MACE-MPA-0 (machine-learned potential) predicts that Au<sub>10</sub>Pd<sub>3</sub>W<sub>2</sub>Zn [Amm2, #38] has a Hill shear modulus of 35.52 GPa, a Young's modulus (Voigt–Reuss–Hill average) of 98.34 GPa, a highest Γ-point phonon frequency of the simulation cell of 165.4 cm-1, a mixing energy relative to WAu<sub>5</sub>Pd<sub>2</sub> and WAu<sub>5</sub>Zn<sub>2</sub> in the Fmmm structure of -13.70 meV atom⁻¹, a Poisson's ratio (Voigt–Reuss–Hill average) of 0.384 and a speed of sound (longitudinal, polycrystalline) of 3.381 km s⁻¹.
rVV10 predicts that Bi<sub>2</sub>F<sub>12</sub>Zn [P-1, #2] has a Hill shear modulus of 15.40 GPa, a Young's modulus (Voigt–Reuss–Hill average) of 38.33 GPa and a Poisson's ratio (Voigt–Reuss–Hill average) of 0.244.
PET-MAD-S 1.6 (machine-learned potential) gives TiIr2 [Cmmm] a Hill shear modulus of 147.1 GPa, a Young's modulus (Voigt–Reuss–Hill average) of 368.6 GPa, a Poisson's ratio (Voigt–Reuss–Hill average) of 0.253, a speed of sound (longitudinal, polycrystalline) of 5.198 km s⁻¹, an aggregate shear-wave velocity V<sub>S</sub> of 2.990 km s⁻¹ and an elastic Debye temperature θ<sub>D</sub> of 405.0 K.
PBEsol gives CaSe<sub>4</sub>Sr [P4/nbm, #125] a Hill shear modulus of 28.83 GPa, a Young's modulus (Voigt–Reuss–Hill average) of 72.43 GPa, a c<sub>11</sub> of 80.79 GPa, a c<sub>12</sub> of 54.93 GPa, a c<sub>13</sub> of 24.31 GPa and a c<sub>33</sub> of 81.62 GPa.
PET-OMAD-S (machine-learned potential) predicts that AgCuY<sub>3</sub>Zn [I4/mmm, #139] has a Hill shear modulus of 29.70 GPa, a Young's modulus (Voigt–Reuss–Hill average) of 77.79 GPa, a highest Γ-point phonon frequency of the simulation cell of 161.3 cm-1, a mixing energy relative to Y<sub>3</sub>CuZn<sub>2</sub> and Y<sub>3</sub>CuAg<sub>2</sub> in the P4/mmm structure of 0.983 meV atom⁻¹, a Poisson's ratio (Voigt–Reuss–Hill average) of 0.309 and a speed of sound (longitudinal, polycrystalline) of 4.089 km s⁻¹.
PET-OMat-S+D3(BJ) (machine-learned potential) predicts that SrAg2SnS4 [I222] has a Hill shear modulus of 15.58 GPa, a Young's modulus (Voigt–Reuss–Hill average) of 41.86 GPa, a Poisson's ratio (Voigt–Reuss–Hill average) of 0.344, a speed of sound (longitudinal, polycrystalline) of 3.648 km s⁻¹, an aggregate shear-wave velocity V<sub>S</sub> of 1.780 km s⁻¹ and an elastic Debye temperature θ<sub>D</sub> of 208.6 K.
PBEsol gives vacancy-ordered double perovskite rubidium hexachlorotitanate [Fm-3m, #225] a Hill shear modulus of 7.58 GPa, a Young's modulus (Voigt–Reuss–Hill average) of 19.35 GPa, a c<sub>11</sub> of 21.57 GPa, a c<sub>12</sub> of 10.83 GPa, a c<sub>44</sub> of 9.55 GPa and a Poisson's ratio (Voigt–Reuss–Hill average) of 0.276.
PET-MAD-S 1.6 (machine-learned potential) gives Nb<sub>2</sub>Pb<sub>3</sub>Sn [Fdd2, #43] a Hill shear modulus of 45.97 GPa, a Young's modulus (Voigt–Reuss–Hill average) of 116.8 GPa, a highest Γ-point phonon frequency of the simulation cell of 212.4 cm-1, a mixing energy relative to NbSn<sub>2</sub> and NbPb<sub>2</sub> in the Fddd structure of 2.282 meV atom⁻¹, a Poisson's ratio (Voigt–Reuss–Hill average) of 0.270 and a speed of sound (longitudinal, polycrystalline) of 3.681 km s⁻¹.
SevenNet-l3i5 (machine-learned potential) gives Nb<sub>2</sub>O<sub>6</sub>Sn [C2/m, #12] a Hill shear modulus of 36.50 GPa, a Young's modulus (Voigt–Reuss–Hill average) of 96.09 GPa, a highest Γ-point phonon frequency of the simulation cell of 779.6 cm-1, a Poisson's ratio (Voigt–Reuss–Hill average) of 0.316, a speed of sound (longitudinal, polycrystalline) of 5.236 km s⁻¹ and an aggregate shear-wave velocity V<sub>S</sub> of 2.715 km s⁻¹.
PBEsol predicts that Li4Ba2SrCaBi4 [C2/m] has a Hill shear modulus of 24.77 GPa, a Young's modulus (Voigt–Reuss–Hill average) of 58.92 GPa, a highest Γ-point phonon frequency of the simulation cell of 361.9 cm-1, a mixing energy relative to Li<sub>2</sub>BaSrBi<sub>2</sub> and Li<sub>2</sub>BaCaBi<sub>2</sub> in the P-3m1 structure of 4.643 meV atom⁻¹, a Poisson's ratio (Voigt–Reuss–Hill average) of 0.189 and a speed of sound (longitudinal, polycrystalline) of 3.285 km s⁻¹.
PBEsol gives CsH<sub>2</sub>PdRb [Cmcm, #63] a Hill shear modulus of 6.35 GPa, a Young's modulus (Voigt–Reuss–Hill average) of 16.76 GPa, a highest Γ-point phonon frequency of the simulation cell of 1698 cm-1, a mixing energy relative to Cs<sub>2</sub>PdH<sub>2</sub> and Rb<sub>2</sub>PdH<sub>2</sub> in the I4/mmm structure of 4.760 meV atom⁻¹, a Poisson's ratio (Voigt–Reuss–Hill average) of 0.319 and a speed of sound (longitudinal, polycrystalline) of 2.313 km s⁻¹.
PET-MAD-S 1.6 (machine-learned potential) gives Ag3Cu2 [P4mm] a Hill shear modulus of 32.76 GPa, a Young's modulus (Voigt–Reuss–Hill average) of 88.70 GPa, a c<sub>11</sub> of 146.6 GPa, a c<sub>12</sub> of 65.59 GPa, a c<sub>13</sub> of 93.61 GPa and a c<sub>33</sub> of 110.9 GPa.